Crystal & Symmetry & Functional & Result \\
\hline
ScMgPtAu & F-43m & r2SCAN & ε″ (interband, 3 eV) 6.2; ε″ (interband, 5 eV) 6.3 \\
ordered Y$_{3}$CSe$_{1.5}$S$_{0.5}$ & C2/m & r2SCAN & ε″ (interband, 3 eV) 4.4; ε″ (interband, 5 eV) 7.5 \\
Ti$_{3}$Pt & Pm-3n & r2SCAN & ε″ (interband, 0.5 eV) 65; ε″ (interband, 0.75 eV) 60; ε″ (interband, 1 eV) 46; ε″ (interband, 1.25 eV) 50; ε″ (interband, 1.5 eV) 43; ε″ (interband, 2 eV) 25 \\
La$_{2}$Co & C2/m & r2SCAN+rVV10 & ε″ (interband, 0.5 eV) 57; ε″ (interband, 0.75 eV) 54; ε″ (interband, 1 eV) 39; ε″ (interband, 1.25 eV) 32; ε″ (interband, 1.5 eV) 29; ε″ (interband, 2 eV) 26 \\
Mg8Ni2Pt & C2/m & r2SCAN & ε″ (interband, 0.5 eV) 65; ε″ (interband, 0.75 eV) 55; ε″ (interband, 1 eV) 34; ε″ (interband, 1.25 eV) 21; ε″ (interband, 1.5 eV) 20; ε″ (interband, 2 eV) 21 \\
manganese diboride & Pmmn & r2SCAN & ε″ (interband, 0.5 eV) 29; ε″ (interband, 0.75 eV) 25; ε″ (interband, 1 eV) 19; ε″ (interband, 1.25 eV) 18; ε″ (interband, 1.5 eV) 17; ε″ (interband, 2 eV) 19 \\
TbNiZn & P-62m & r2SCAN & ε″ (interband, 3 eV) 12; ε″ (interband, 5 eV) 5.7 \\
YMg$_{2}$Ag$_{2}$Sn$_{2}$ & R-3m & r2SCAN & ε″ (interband, 3 eV) 23; ε″ (interband, 5 eV) 4.9 \\
Zr2Pd2CuAuIn2 & P-4m2 & r2SCAN & ε″ (interband, 3 eV) 13; ε″ (interband, 5 eV) 13 \\
Sr$_{2}$Ir$_{3}$AuGe$_{4}$ & P-4m2 & r2SCAN & ε″ (interband, 3 eV) 8.0; ε″ (interband, 5 eV) 6.1 \\
SrAu4Zn6 & P-6m2 & r2SCAN & ε″ (interband, 3 eV) 4.8; ε″ (interband, 5 eV) 5.1 \\
PtCu2Sn4 & R-3m & r2SCAN & ε″ (interband, 3 eV) 13; ε″ (interband, 5 eV) 5.9 \\
La2Mg4NiIr & Amm2 & r2SCAN & ε″ (interband, 3 eV) 14; ε″ (interband, 5 eV) 4.5 \\
Ti$_{2}$Co$_{6}$C & Fm-3m & r2SCAN & ε″ (interband, 3 eV) 21; ε″ (interband, 5 eV) 10 \\
TiNi3-type ThPd$_{3}$ & P6$_{3}$/mmc & r2SCAN & ε″ (interband, 3 eV) 22; ε″ (interband, 5 eV) 14 \\
Ag$_{5}$Au$_{6}$Al & Cmmm & r2SCAN & ε″ (interband, 3 eV) 6.8; ε″ (interband, 5 eV) 4.4 \\